{"compound": "hexagonal Ni₂Cu₃Al₃", "space_group": "#189", "system": "(101̄0)-oriented surface, t_film = 5.6 Å", "method": "HSEsol", "theoretical band gap [eV]": 0.00}
{"compound": "tetragonal Ir₄Co", "space_group": "#87", "system": "(110)-oriented surface, t_film = 4.2 Å", "method": "HSE06", "theoretical band gap [eV]": 0.00}
{"compound": "AuAg3In8", "space_group": "Pm-3m", "method": "HISS", "theoretical band gap [eV]": 0.00}
{"compound": "trigonal Mg₂MnBr₆", "space_group": "#162", "method": "DD-RSH-CAM", "theoretical band gap [eV]": 6.43}
{"compound": "tetragonal Rh₂ZnGe", "space_group": "#123", "system": "(110)-oriented surface, t_film = 8.5 Å", "method": "BEEF-vdW", "theoretical band gap [eV]": 0.00}
{"compound": "tetragonal Ag₂CdI₄ (silver tetraiodocadmate)", "space_group": "#121", "method": "r²SCANh", "theoretical band gap [eV]": 2.93}
{"compound": "AuBi₂As", "system": "film with its surfaces parallel to the (112̄0) planes, roughly 10 angstroms thick, using the ordered phase's crystallographic axes", "method": "vdW-DF3-opt1", "theoretical band gap [eV]": 0.00}
{"compound": "tetragonal Au₃SnSb₂", "space_group": "#139", "method": "HISS", "theoretical band gap [eV]": 0.00}